crystal  space group  system  functional  remark  result
I-copper tungsten sulfide  I-42m  Nb dopant on a W site  HSE06  -  acceptor ionization energy (0/−1) 0.51 eV; acceptor level (0/−1) below E_c 1.82 eV
rhombohedral B2Ba2MgO6  R-3m  Li dopant on a Mg site, in the growth that favours it most  r2SCAN with HSE06 band edges  further charges may be stable  formation energy with the Fermi level at midgap -0.75 eV
monoclinic KP3Si2  C2/c  native K interstitial, in the growth that favours it most  r2SCAN with HSE06 band edges  -  formation energy with the Fermi level at midgap 1.36 eV
Y3Au3Bi4  I-43d  interstitial H  r2SCAN+rVV10 with HSE06 band edges  -  donor level (+1/0) above E_v 0.65 eV; donor ionization energy (+1/0) 0.09 eV; acceptor ionization energy (0/−1) 0.66 eV; acceptor level (0/−1) below E_c 0.08 eV